DFT results

GaHf₂N (P6₃/mmc)
functional: hybrid DFT (HSE06)
calculated bandgap: 0.0 eV

KTlGeCl6 (F-43m)
functional: DFT (PBEsol)
remark: doubtful
directional harmonic mean hole mass ⟨1/m_h*⟩⁻¹: 1.383 m_e

Nb₅Sc (Cmmm)
functional: PET-MAD-S 1.6 (machine-learned potential)
atomic volume: 19 Å³ per atom

In₅P₄Sb (Cm)
functional: r2SCAN+D3(BJ)
remark: doubtful
directional harmonic mean hole mass ⟨1/m_h*⟩⁻¹: 0.132 m_e